Relaxed structures from a DFT study of the reaction SiH3N(CH3)2* → N(CH3)2* + SiH3* on Si-terminated Mo3Si(110) precovered with 3.7 PF3 per nm²

They can include metastable forms and reference structures, such as a clean host or a free molecule. Learned potentials proposed many of the starting structures, and made any amorphous part.

A slab (F15Mo48P5Si24), relaxed in rev-vdW-DF2 with the first 32 atoms held:
92
Lattice="11.9807 0 0 -3.9936 11.2955 0 0 0 22.5" pbc="T T F"
Si 5.99 0 6
Si 9.984 1.412 6
Si 1.997 2.824 6
Si 5.99 4.236 6
Si -1.997 5.648 6
Si 1.997 7.06 6
Si 5.99 8.472 6
Si -1.997 9.884 6
Mo 0.499 0.706 6.865
Mo 3.494 0.706 6.865
Mo -0.499 3.53 6.865
Mo 8.486 3.53 6.865
Mo 4.493 6.354 6.865
Mo 7.488 6.354 6.865
Mo 0.499 9.178 6.865
Mo 3.494 9.178 6.865
Mo 7.987 0.706 7.729
Mo 5.99 2.118 7.729
Mo 3.994 3.53 7.729
Mo 1.997 4.942 7.729
Mo 0 6.354 7.729
Mo -1.997 7.766 7.729
Mo 7.987 9.178 7.729
Mo 5.99 10.589 7.729
Mo 1.498 2.118 8.594
Mo 10.483 2.118 8.594
Mo 6.489 4.942 8.594
Mo 9.485 4.942 8.594
Mo 2.496 7.766 8.594
Mo 5.491 7.766 8.594
Mo -1.498 10.589 8.594
Mo 1.498 10.589 8.594
Si 0.01 0.004 9.427
Si 3.995 1.405 9.445
Si 7.988 2.835 9.428
Si -0.003 4.232 9.43
Si 3.99 5.652 9.437
Si 7.98 7.059 9.445
Si 0.006 8.47 9.437
Si 3.997 9.888 9.433
Mo 9.425 0.621 10.31
Mo 6.539 0.789 10.321
Mo 5.404 3.473 10.31
Mo 2.582 3.584 10.31
Mo 1.44 6.273 10.316
Mo -1.475 6.453 10.31
Mo -2.521 9.076 10.31
Mo 6.551 9.252 10.321
Mo 0.007 2.119 11.14
Mo 9.982 3.537 11.14
Mo 4.001 7.781 11.143
Mo 2.009 9.19 11.143
Mo 2.004 0.692 11.159
Mo 7.972 4.944 11.159
Mo 5.977 6.349 11.151
Mo 0 10.576 11.151
Mo 7.569 2.24 12.029
Mo 0.413 4.82 12.026
Mo 7.576 10.706 12.029
Mo 4.407 1.965 12.255
Mo 3.571 5.075 12.262
Mo 8.371 7.635 12.255
Mo -0.399 7.882 12.262
Mo 4.437 10.511 12.309
Si 1.962 7.011 12.639
Si 6.053 0.043 12.67
Si 9.945 1.357 12.652
Si 2.046 2.924 12.657
Si 5.926 4.128 12.671
Si -1.919 5.728 12.658
Si 6.009 8.546 12.67
Si -2.077 9.788 12.67
P 4.232 1.584 14.613
P 3.614 5.391 14.633
P 8.07 7.348 14.614
P -0.114 8.033 14.633
P 4.579 10.712 14.67
F 3.809 0.127 15.065
F 6.835 6.468 15.069
F 3.96 6.841 15.161
F 1.136 8.846 15.158
F 8.039 0.708 15.408
F 5.976 10.644 15.407
F 3.156 2.336 15.504
F 2.338 5.133 15.521
F 9.136 6.583 15.506
F 0.072 6.746 15.522
F 5.455 1.773 15.588
F 4.65 4.623 15.554
F 7.845 8.566 15.585
F -1.184 8.752 15.553
F 3.827 9.645 15.556
